{"formula": "ordered Mg0.5Zn0.5Se", "sg": "No. 115", "case": "3 + 3 superlattice", "xc": "RS-DDH", "calculated band gap [eV]": 3.00}
{"formula": "La2CuSi", "sg": "No. 225", "xc": "MS0", "calculated band gap [eV]": 0.00}